DFT results

According to HSE06, rhombohedral Ba2ScTaSe6 in R-3m has a calculated direct gap Eg^dir of 0.22 eV, a calculated band gap with SOC of 0.22 eV and a calculated Eg^dir (with SOC) of 0.22 eV.